Compound  System  Functional  Remark  Result
amorphous SiO2 of low density  one N2 molecule, at one cell's bottleneck, in a ring of 8 Si and 8 O atoms, centred 2.37 Å from the nearest atom of the undisturbed glass, closest contact N to O 2.64 Å, at the transition state  r²SCAN+rVV10  the glass is a bond-switching model  Bader charge of the molecule -0.02 e; bond length in the molecule 1.112 Å; largest displacement of an atom of the glass 0.40 Å; strain energy of the glass 0.25 eV
Si₂₇C₁₈O₄₅H₅₄ model of organosilicate glass (SiCOH) with a methyl-to-silicon ratio of 2:3  one CH4 molecule, solute at rest in its lowest-energy site in one amorphous cell, centred 2.68 Å from the nearest atom of the solute-free host, minimum solute–host separation r(H–H) = 2.36 Å  r²SCAN+rVV10  the glass is a bond-switching model  Bader charge of the molecule 0.00 e; longest bond length in the molecule 1.092 Å; largest displacement of an atom of the glass 0.21 Å; strain energy of the glass 0.02 eV